{"formula": "IrZn2", "sg": "I4/mmm", "xc": "DFT-r2SCAN", "plasma frequency [eV]": 5.78, "rms Fermi velocity [×10⁵ m/s]": 8.67, "resistivity times mean free path [×10⁻¹⁶ Ω m²]": 12.9, "lowest plasma frequency [eV]": 5.48, "highest plasma frequency [eV]": 6.34, "resistivity times mean free path along best axis [×10⁻¹⁶ Ω m²]": 11.8}
{"formula": "Zr4Ni3Pd", "sg": "Pmm2", "xc": "DFT-r2SCAN", "plasma frequency [eV]": 3.39, "rms Fermi velocity [×10⁵ m/s]": 3.89, "resistivity times mean free path [×10⁻¹⁶ Ω m²]": 17.5, "lowest plasma frequency [eV]": 3.04, "highest plasma frequency [eV]": 3.89, "resistivity times mean free path along best axis [×10⁻¹⁶ Ω m²]": 13.2}
{"formula": "ScMg5Rh6", "sg": "Cmmm", "xc": "DFT-r2SCAN", "plasma frequency [eV]": 5.95, "rms Fermi velocity [×10⁵ m/s]": 6.87, "resistivity times mean free path [×10⁻¹⁶ Ω m²]": 9.82, "lowest plasma frequency [eV]": 5.74, "highest plasma frequency [eV]": 6.20, "resistivity times mean free path along best axis [×10⁻¹⁶ Ω m²]": 9.23}
{"formula": "Co8Ni3", "sg": "C2/m", "xc": "DFT-r2SCAN", "plasma frequency [eV]": 6.46, "rms Fermi velocity [×10⁵ m/s]": 4.78, "resistivity times mean free path [×10⁻¹⁶ Ω m²]": 7.86, "lowest plasma frequency [eV]": 6.36, "highest plasma frequency [eV]": 6.56, "resistivity times mean free path along best axis [×10⁻¹⁶ Ω m²]": 6.86}